formula	case	method	remark	result
clean Si(111)-2×2 with adatoms	reaction In(CH3)3(g) → In(CH3)2* + CH3* (dissociative adsorption; In(CH3)2 goes to the Si rest atom and CH3 to the Si adatom) at an adatom and the nearest rest atom (bare Si and bare Si), 1.54 nm² cell	r²SCAN+rVV10	this method missed its lab check on barriers	activation barrier (from the adsorbed state) 0.04 eV; transition-state energy (relative to the separated reactants) -1.12 eV; reverse barrier 1.75 eV
α-quartz SiO2 (10-10) slab, vicinal silanol coverage 7.6 nm⁻²	etch step (*O)3SiF + HF(g) → (*O)2SiF2 + *OH (HF breaking the Si-O back bond), 1.31 nm² slab model	r²SCAN+rVV10	this method missed its lab check on barriers; a lower path may exist	activation barrier (from the adsorbed state) 1.78 eV; transition-state energy (relative to the separated reactants) 1.02 eV; reverse barrier 1.49 eV
HfAl2O5 glass	reaction Hf-O + NH3 → Hf-NH2 + H-O of one molecule with one Hf-O bond, single site chosen for low TS energy, bond length: 1.95 Å, attacked Hf coordination: 6 O, leaving O coordination: 1 Al + 1 Hf, bond angle at that O: 161°	rev-vdW-DF2 on r²SCAN+rVV10 geometries	barely checked against measurements; a learned potential made the glass; other bonds change too; probably about 0.2 eV too low, to judge by coupled cluster on molecules; the search is unsure in glasses with a metal; next to no barrier is left with zero-point energy; the attacked bond doesn't fully break	activation barrier (from the molecule's lowest state beside the bond) 0.04 eV
H/Si0.5Ge0.5(100)-(2×1) at a coverage of one H on each dimer atom	etch step (*Ge)(*Si)(*SiH)GeH + HF(g) → (*Ge)(*Si)GeHF + *SiH2 (HF breaking the Ge-Si dimer bond), Ge bound before reaction to one H (1.54 Å), two Si (2.40 and 2.46 Å) and another Ge (2.44 Å), of which the 2.46 Å bond breaks, 1.22 nm² in-plane cell	HSE06-D3(BJ)//r²SCAN+rVV10	r2SCAN+rVV10 missed its lab check on barriers; one random arrangement of the alloy	activation barrier (from the adsorbed state) 1.62 eV; transition-state energy (relative to the separated reactants) 1.42 eV; reverse barrier 1.76 eV; overall barrier (largest rise from any state to a later one) 1.62 eV
otherwise H-covered Ge(001)-2×1	reaction GeCl3* + H* → GeCl2* + HCl(g) (elimination from an adsorbed fragment; the group's Cl leaves with the other site's H) at neighbouring atoms of two dimers in one row (Ge-GeCl3 and Ge-H), 2.56 nm² cell	rev-vdW-DF2//r²SCAN+rVV10	not checked against measurements; its electronic state is in doubt	activation barrier 1.68 eV
Si3N4 (amorphous, surface NH2: 4.3 nm⁻², surface NH: 4.3 nm⁻²)	etch step (*N)2(*NH)Si(NH2) + HF(g) + NH3(g) → (*N)2(*NH)SiF + NH3(g) + NH3(g) (HF replacing NH2, with NH3 as the proton's relay), four-coordinate Si site, Si-N = 1.71/1.71/1.81/1.85 Å in the initial state, 1.71 Å bond dissociates, 1.16 nm² periodic cell	HSE06-D3(BJ)//r²SCAN+rVV10	r2SCAN+rVV10 missed its lab check on barriers; a proton is already shared or passed in the adsorbed state; its edge-sharing tetrahedra may be unusually reactive; one patch of a glass that a learned potential made; one site of one small amorphous model; the surface is metastable, as it has a lower form	activation barrier (from the adsorbed state) 1.25 eV